Calculated properties

Within CCSD(T)//PBE0-D3(BJ), the gas-phase reaction RuCpCl(CO)2 → RuCp(CO)2 + Cl (remark: not checked against measurements) is found to have a DH_298 (bond dissociation enthalpy) of 323.2 kJ/mol.
the gas-phase reaction AlHF2 → AlHF + F was studied in CCSD(T)//PBE0-D3(BJ) (remark: not checked against measurements), where its DH_298 (bond dissociation enthalpy) equals 661.7 kJ/mol.
Within r²SCAN-D4//PBE0-D3(BJ), the gas-phase reaction BMe2(NHiPr) → BMe2 + NHiPr (remark: not checked against measurements) is found to have a DH_298 (bond dissociation enthalpy) of 512.3 kJ/mol.
the gas-phase reaction InH2Cl → InH2 + Cl was studied in CCSD(T)//PBE0-D3(BJ) (remark: not checked against measurements), where its DH_298 (bond dissociation enthalpy) equals 406.1 kJ/mol.
Within ωB97M(2)//PBE0-D3(BJ), the gas-phase reaction Ta(OtBu)5 → Ta(OtBu)4 + OtBu (remark: not checked against measurements) is found to have a DH_298 (bond dissociation enthalpy) of 427.5 kJ/mol.
Within ωB97M(2)//PBE0-D3(BJ), the gas-phase reaction SnMe3(OiPr) → SnMe2(OiPr) + Me is found to have a DH_298 (bond dissociation enthalpy) of 292.7 kJ/mol.
the gas-phase reaction NiCp(allyl) → Ni(allyl) + Cp was studied in PBE0-D3(BJ) (remark: not checked against measurements), where its DH_298 (bond dissociation enthalpy) equals 366.5 kJ/mol and its reaction entropy ΔS_r (298 K, 1 bar) equals 206 J/(mol K).
Within ωB97M-V//PBE0-D3(BJ), the gas-phase reaction SiF3(NH2) → SiF2(NH2) + F is found to have a DH_298 (bond dissociation enthalpy) of 683.5 kJ/mol, a Gibbs energy change on reaction at 298 K and 1 bar of 641 kJ/mol, a Gibbs energy change on reaction at 500 K and 1 bar of 612 kJ/mol and a Gibbs energy change on reaction at 700 K and 1 bar of 582 kJ/mol.
Within ωB97M(2)//PBE0-D3(BJ), the gas-phase reaction SeCl → Se + Cl is found to have a DH_298 (bond dissociation enthalpy) of 261.6 kJ/mol.
Within r²SCAN-D4//PBE0-D3(BJ), the gas-phase reaction AsH2(vinyl) → AsH2 + vinyl (remark: not checked against measurements) is found to have a DH_298 (bond dissociation enthalpy) of 276.8 kJ/mol.
Within CCSD(T)//PBE0-D3(BJ), the gas-phase reaction ZnMe(GeH3) → ZnMe + GeH3 is found to have a DH_298 (bond dissociation enthalpy) of 293.6 kJ/mol.
the gas-phase reaction MoCpH(CO)3 → MoCpH(CO)2 + CO was studied in PBE0-D3(BJ) (remark: this method missed its lab check; a ground state's spin is unsure), where its DH_298 (bond dissociation enthalpy) equals 230.3 kJ/mol and its reaction entropy ΔS_r (298 K, 1 bar) equals 149 J/(mol K).
the gas-phase reaction Y(nPr)Cl2 → YCl2 + nPr was studied in ωB97M(2)//PBE0-D3(BJ) (remark: not checked against measurements), where its DH_298 (bond dissociation enthalpy) equals 276.1 kJ/mol.
Within ωB97M(2)//PBE0-D3(BJ), the gas-phase reaction BiCl2I → BiCl2 + I (remark: not checked against measurements) is found to have a DH_298 (bond dissociation enthalpy) of 192.1 kJ/mol.
the gas-phase reaction CoEt(CO)4 → CoEt(CO)3 + CO was studied in CCSD(T)//PBE0-D3(BJ) (remark: a large T1 diagnostic), where its DH_298 (bond dissociation enthalpy) equals 89.3 kJ/mol.
the gas-phase reaction Co(EtCp)2 → Co(EtCp) + EtCp was studied in PBE0-D3(BJ) (remark: not checked against measurements; a ground state's spin is unsure), where its DH_298 (bond dissociation enthalpy) equals 348.1 kJ/mol and its reaction entropy ΔS_r (298 K, 1 bar) equals 223 J/(mol K).